DFT results

With PBE, we obtain for tetragonal Cu5Co4BaGe4 (I4/mcm, tetragonal) a formation energy of -0.10 eV per atom. With PBE, we obtain for Cd4CBr4 (I4/mmm) a formation energy of -0.12 eV per atom. With MACE-MPA-0 (machine-learned potential), we obtain for tetragonal TiHfBa3O7 (I4mm, tetragonal) a formation energy of -3.27 eV per atom. With LDA, we obtain for MgCd2PAs (P3m1) a formation energy of -0.23 eV per atom.